## amorphous InGaZnO₄, In atom (bonded to 5 O and 1 H; to 6 O without the defect; 2.14 Å from the defect) at an O vacancy holding two H (charge 0; as two H on metals; the missing O was bonded to 3 In and 1 Zn; nearest metals In at 2.1 Å, In at 2.3 Å, Zn at 2.3 Å, In at 2.4 Å and Zn at 2.9 Å)
LAK on r2SCAN geometries results
remark: such values missed their lab check, which had only other elements; a learned potential made the glass; includes a lasting rearrangement of the glass
¹¹⁵In quadrupolar coupling constant C_Q: 188 MHz